Within DD-RSH-CAM, Pt at an interstitial site in monoclinic arsenic triselenide is found to have a d_min(Pt–Se), q = +2 of 2.45 Å, a d_min(Pt–Se), q = 0 of 2.37 Å and a d_min(Pt–As), q = -2 of 2.40 Å.